We ran r2SCAN+rVV10 on La₃RhTe₂ (space group I4/mmm, no. 139) and found that its B0 is 56 GPa.
We ran r²SCAN on La4RhIn3 (space group P4/mmm) and found that its intraband plasma frequency is 3.39 eV, its Fermi velocity vF (rms) is 4.05 ×10⁵ m/s, its ρ0λ product is 19.1 ×10⁻¹⁶ Ω m², its minimum unscreened plasma frequency is 2.36 eV, its largest principal plasma frequency is 3.80 eV and its ρ × λ (best axis) is 15.3 ×10⁻¹⁶ Ω m².